LDA predicts that charge-compensated wurtzite Ga0.75Sc0.25N with 2.08% of the cation sites and 2.08% of the N sites vacant (single-domain, fully relaxed Ga35Sc12N47 supercell, one special quasi-random structure) (remark: not checked against measurements) has a C11 of 272 GPa, a C12 of 132 GPa, a C13 of 108 GPa, a C33 of 253 GPa and a C44 of 70 GPa.
HSE06 predicts that free-standing GaSe monolayer with In at the Ga site (remark: a lower bound, as the guest's own compounds aren't counted; not checked against measurements) has a neutral defect formation energy under Ga-rich conditions, with μ_In referenced to solid In of 0.24 eV and a neutral defect formation energy under Se-rich conditions, with μ_In referenced to solid In of -1.18 eV.
ωB97M(2)//PBE0-D3(BJ) predicts that the gas-phase reaction ZnHI → Zn + HI (remark: not checked against measurements) has an enthalpy of activation at 298 K (one step) of 278.2 kJ/mol.
r²SCAN-D4/SMD//B3LYP-D4 gives the aqueous cleavage of the Si-O bond of SiF3-OPO(OH)2 (a cluster model of phosphosilicate glass) by HF with H3O⁺ (3 additional explicit water molecules, 1 M preassociated etchant, associative pathway) (remark: this method missed its lab check) an effective activation Gibbs energy at 25 °C (maximum rise above the lowest preceding minimum, reactants included) of 23.6 kJ/mol and a log10 k (Eyring, per bond, k in s⁻¹, 25 °C, 1 M preassociated etchant) of 8.7.
ωB97M-V//ωB97X-D3(BJ) gives gaseous VCl⁻ (anion of: vanadium monochloride) a 2S+1 (ground state) of 4.
ωB97X-D3(BJ) gives gaseous SnClI3 (name: chlorotriiodotin) a Sn partial atomic charge (Hirshfeld) of 0.35 e, a Cl partial atomic charge (Hirshfeld) of -0.18 e and a Hirshfeld (stockholder) charge of each I atom of -0.06 e.
r²SCAN gives an O atom (bonded to 3 In; 3.94 Å from the defect) at interstitial H (charge -1; as H on metal; nearest metals In at 1.7 Å, Zn at 2.3 Å, Ga at 3.0 Å, In at 3.4 Å and In at 3.4 Å) in amorphous multicomponent oxide with In, Ga and Zn cations in a mole ratio of 2:1:1 (remark: not checked against measurements; a learned potential made the glass; usually not the lowest form at this charge; without the cell's charged background, about 0.2 eV higher per unit of positive charge; with the core hole its sign may differ) an O 1s binding energy shift in the initial-state approximation, relative to the O mean in the pristine film of -0.76 eV and a defect-induced initial-state shift in the O 1s binding energy of the same atom of -0.10 eV.
RPBE predicts that an ordered alloy with As on 1 of 32 Si sites in Si (space group Fd-3m) (neutral Si31As cell of symmetry I-43m, in shear on (111) along [11-2], other stresses relaxed) has a true shear stress τ at γ = 21% of 6.73 GPa, a true shear stress τ at γ = 24.5% of 7.23 GPa, a true shear stress τ at γ = 28% of 7.50 GPa, a true shear stress τ at γ = 31.5% of 7.40 GPa, a true shear stress τ at γ = 35% of 7.37 GPa and a true shear stress τ at γ = 38.5% of 7.28 GPa.